According to r2SCAN, GdSnO (space group P4/nmm) has a formation energy of -2.3 eV/atom.
At the r2SCAN+rVV10 level, orthorhombic Y₇Ni₂TeSe (space group Imm2, no. 44) shows a volume of 25 Å³/atom.